Computed values

H at an interstitial site in amorphous In-W-Zn oxide (In:W:Zn = 3:1:2 at. ratio), 155-atom sample no. 3, Fermi level at the conduction band minimum, against ½H2 by r2SCAN meta-GGA (remark: a learned potential made the glass; the activation energy is too high, to judge by measurements on In-Ga-Zn oxides) => sum of the lowest formation energy and the long-range migration barrier, charge +1 0.32 eV
a single Ni adatom on Ir(111) under 3% of biaxial compression by transition-state theory on r2SCAN+rVV10 (remark: not checked against measurements) => surface-diffusion hop rate per path, lowest-barrier direction, 25 °C 2.6e+08 s⁻¹, surface-diffusion hop rate per path, lowest-barrier direction, 100 °C 1.7e+09 s⁻¹, surface-diffusion hop rate per path, lowest-barrier direction, 250 °C 1.4e+10 s⁻¹, surface-diffusion hop rate per path, lowest-barrier direction, 400 °C 4.5e+10 s⁻¹
baddeleyite-type hafnium oxide, Hf-site Nb complexed with Hf-site Ca, in its lowest form at each charge by HSE06 hybrid DFT (remark: the pair may not be bound; not checked against measurements) => transition level ε(2-/3-) measured from the VBM 5.05 eV, dε(-2/-3)/dP, referenced to the VBM 30 meV/GPa, pressure derivative of the (-2/-3) level depth below the conduction-band minimum -29 meV/GPa
palladium monosilicide (PdSi) in Pnma, mode I cleavage on (101), MnP-type structure, axes b < a < c, cut between atomic planes 0.85 Å apart, with Si outermost on both sides by RPBE on rescaled r2SCAN geometries (remark: not checked against measurements) => work of cleavage into two relaxed (1×1) surfaces 2.05 J/m², unrelaxed cleavage energy (total for both faces) 2.58 J/m², maximum traction under rigid separation (estimated at the r2SCAN peak-traction opening) 21.2 GPa
reaction Cu(P(CH3)3)(Cp)* → Cu(P(CH3)3)* + (Cp)* on Al-terminated θ-CuAl2(001) precovered with 6.0 C2H5 per nm², 1.83 nm² cell by harmonic transition-state theory on rev-vdW-DF2 (remark: this method missed its lab check on clean surfaces' barriers; the surface itself rearranges; it may split as it lands; the saddle has no imaginary mode on a rigid slab; the layer rearranges into a higher form than its reference, and a lower one may exist; the search may have missed a lower arrangement of the layer; getting through the layer probably has a higher barrier; may be too fast, as any rise to the separated fragments isn't counted) => log10 of the forward rate constant in s⁻¹ at 200 °C -12.6, log10 of the forward rate constant in s⁻¹ at 300 °C -8.8, log10 of the forward rate constant in s⁻¹ at 400 °C -6.1
adsorbate-free Si(100) with tilted dimers in a p(2×2) arrangement, band of the Si-N stretch of N bonded to two C and Si (mixed with the N-C stretch of CH3 bonded to N; one mode per cell) at the reacting site after the step Hf(NEtMe)4 → Hf(NEtMe)3* + NEtMe*, 1.2 nm² cell by rev-vdW-DF2 (remark: the product may have lower forms) => band position (harmonic approximation) 651 1/cm
wurtzite aluminum nitride in P63mc, vacant N site complexed with Al-site Zr, charge +1, spin 1/2, about Cs symmetry, nucleus: N with 4 Al at 1.90 to 1.96 Å and 1 Zr at 2.79 Å, 2.79 Å from the atom with the most spin by r2SCAN on HSE06 geometries (remark: in a test radical the isotropic part was over 25% off the all-electron value) => ¹⁴N isotropic hyperfine coupling constant 19.7 MHz, ¹⁴N dipolar HFCC A_dip (A∥ = A_iso + 2A_dip) 2.30 MHz
gaseous NbF4(NCO), name: tetrafluoro(isocyanato)niobium by binary-encounter-Bethe (BEB) theory on G0W0 levels//ωB97X-D3(BJ) (remark: not checked against measurements) => total electron impact ionisation cross-section at 15 eV 0.277 Å², total electron impact ionisation cross-section at 20 eV 2.15 Å², total electron impact ionisation cross-section at 30 eV 6.09 Å², total electron impact ionisation cross-section at 50 eV 10.2 Å², total electron impact ionisation cross-section at 70 eV 12.0 Å², total electron impact ionisation cross-section at 100 eV 12.8 Å²
3C-SiC in F-43m, As migration by the vacancy mechanism, path: the lowest for long-range travel, on Si's site, paired with a vacancy of Si, charge 0 by HSE06 hybrid DFT (remark: a rival form or path lies close; not checked against measurements) => migration volume (positive if pressure raises the barrier) 10.5 Å^3, biaxial strain sensitivity of the activation energy for migration, (001) plane, tension positive, signed minimum over orientations -302 meV/%, strain derivative of the migration barrier for biaxial strain in the (001) plane (tensile positive), maximum over orientations -40 meV/%, lower limit over orientations of the slope of hopping barrier versus tensile strain, uniaxial loading along [110] -162 meV/%, maximum strain derivative of the migration barrier over orientations, uniaxial stress along [110] (tensile strain positive) 50 meV/%
dissociation of adsorbed TaBr5 into TaBr4* and Br* on Al-terminated Al3Ta(110) bearing 5.0 C2H5 per nm², 1.4 nm² cell by RPBE//rev-vdW-DF2 (remark: the layer rearranges into a higher form than its reference, and a lower one may exist; the reactant is unbound in this method, so this means little) => forward activation barrier from the adsorbed reactant 1.22 eV
bare Ag(111) substrate, ordered monolayer of the sulfonic acid C8H18O3S (R-SO3H → RSO3* + ½ H2, R = octyl), 3.97 molecules per nm², 2 per cell by rev-vdW-DF2 (remark: not checked against measurements) => reaction energy per molecule relative to the uncoated surface and gas-phase molecules (negative = favorable) -1.38 eV, SAM formation energy per area vs the unfunctionalized surface and gas-phase precursor (favorable when negative) -5.5 eV/nm², work function of the bare surface 4.80 eV
sulfur-vacancy–nitrogen complex near the interface of amorphous-SiO2-capped monolayer MoS2, 1.5 Å into the monolayer MoS2 from interface 1 by r2SCAN+rVV10 (remark: one site in one model; not checked against measurements) => energy gain on capture of a free N atom (positive if bound) without change of the charge state 0 5.88 eV, passivation energy relative to a free N atom (positive for binding), EF at the valence-band edge of monolayer MoS2 5.88 eV, passivation energy relative to a free N atom (positive for binding), mid-gap Fermi level of monolayer MoS2 6.11 eV
pristine GaAs (110) facet, Co atom (bonded to 7 C, and to Ga of the surface) of intact adsorbed CoCp(CO)2, coverage 0.74 per nm² by HSE06 ΔSCF on r2SCAN+rVV10 geometries (remark: its lab check passed, but had no case like this; its calibration, in a metal, may not carry over; less sure, as electrons probably drifted into a level that the hole pulls down; less sure for a transition metal in a compound) => binding energy Eb of the cobalt 2p3/2 level with respect to the vacuum level of the surface without adsorbates (calibrated to one measured line) 786.01 eV
HCHO* → HCO* + H* on EtCp-precovered Ru(0001) (1.9 EtCp/nm²), 1.59 nm² cell by rev-vdW-DF2 => stretched C-H bond length in the TS geometry (bond breaking) 1.57 Å, imaginary frequency of the transition state (magnitude, rigid slab) 678 1/cm, Bader charge on the adsorbate in the transition state (net) -0.71 e, ΔZPE‡ (forward) -0.09 eV
adsorbed CH2CHCHCCH2 on the Al/Cu-terminated (001) facet of the η2 phase of CuAl (lattice parameters a > c > b) by rev-vdW-DF2 => minimum adsorbate–surface C–Al distance 2.03 Å, longest C–C bond in the adsorbed species 1.44 Å
Si2Cl6* splitting into 2 SiCl3* on Si-terminated NbSi2(10-12) precovered with 7.8 Cl per nm², 1.53 nm² cell by harmonic transition-state theory on r2SCAN+rVV10//rev-vdW-DF2 (remark: the same calculation in rev-vdW-DF2 missed its lab check on clean surfaces' barriers; the surface itself rearranges; the layer rearranges into a lower form than its reference; counts from the reactant's rearranged layer; the top may be too high, as its layer is in a higher form than the reactant's; only an estimate, as no saddle converged; may be too fast, as any rise to the separated fragments isn't counted) => log10 of the forward rate constant in s⁻¹ at 200 °C -39.4, log10 of the forward rate constant in s⁻¹ at 300 °C -30.0, log10 of the forward rate constant in s⁻¹ at 400 °C -23.4